DFT results

| crystal | space group | method | colour CIELAB (L*) | colour CIELAB (a*) | colour CIELAB (b*) | colour CIELAB (C*) |
|---|---|---|---|---|---|---|
| Ce2Ni21B6 | Fm-3m | DFT-r2SCAN | 79 | 0.00 | 1 | 1 |